Within BEEF-vdW on rev-vdW-DF2 geometries, an ordered monolayer of the phosphonic acid C12H11O3P (R-PO(OH)2 → RPO3H* + ½ H2, R = biphenyl-4-yl) on bare Cu(100) (5.26 molecules per nm², 2 per cell) (remark: not checked against measurements; a proton has passed between the heads, so the equation gives their average form) is found to have a reaction energy per molecule (from the uncoated surface and the gas, negative if favourable) of -0.96 eV.
Within r²SCAN+rVV10 on rev-vdW-DF2 geometries, an ordered monolayer of the silanetriol C12H28O3Si (O-H* + R-Si(OH)3 → O-Si(OH)2R* + H2O, R = dodecyl) on (0001)-oriented α-Al₂O₃ with a hydroxylated surface (15.3 bridging OH sites/nm²) (areal density 5.11 nm⁻², 1-molecule supercell) (remark: not checked against measurements; the silanes aren't cross-linked) is found to have a reaction energy per molecule (from the uncoated surface and the gas, negative if favourable) of -0.92 eV.